Calculations on monoclinic Fe-Pd-Pt-Al compound Fe2Pd2PtAl (P2/m, No. 10) with r²SCAN yield a max. atomic moment of 3.23 μB, a saturation magnetisation μ_0M_s of 0.00 T, an unsigned degree of spin polarisation at EF of 0.00 % and an energy change from FM to the most stable non-FM ordering of -26 meV per magnetic atom.
With r²SCAN, we obtain for triclinic Mg2Hf5O12 (magnesium hafnium oxide) (P-1, No. 2) an εs of 20.3. As measured, Mg2Hf5O12 (phase not stated) has a static permittivity of 22 (polycrystalline single-phase film).
With r²SCAN, we obtain for tetragonal Ti-Nb-Pt compound Ti2Nb2Pt5 (I4mm, No. 107) (remark: the magnetic order is undecided) a max. atomic moment of 0.56 μB, a saturation magnetisation μ_0M_s of 0.05 T, an unsigned degree of spin polarisation at EF of 4 % and an energy change from FM to the most stable non-FM ordering of 1 meV per magnetic atom.
Calculations on the (10-17) surface of rhombohedral Li4Zn3S5 (lithium zinc sulfide) (R3m, No. 160) with r²SCAN yield a surface energy of 0.53 J/m².